At the DFT (PBEsol) level, Zr10AlGaPb6 [P-31m] shows a calculated bandgap energy of 0.00 eV.
At the DFT (PBEsol) level, TaNbCo6 [P4/mmm] shows an a-axis lattice constant of 5.082 Å, a c-axis lattice parameter of 3.595 Å, a mass density of 11.22 g/cc, an avg. NN distance rNN of 2.538 Å, a minimum distance from Nb to its nearest neighbors of 2.538 Å and a maximum first-shell bond length around niobium of 2.541 Å.
According to PBE+U, Eu2NbC2 [P42/mnm] has an a-axis lattice constant of 6.060 Å and a c-axis lattice parameter of 10.77 Å.
At the vdW-DF-cx level, CsAu3O2 [P-3m1] (-2.25% biaxial strain parallel to (10-10), zero out-of-plane strain) (remark: doubtful: it relaxed to a cell whose proportions differ from the given one's by over 8%) shows a me* of 0.58 mₑ.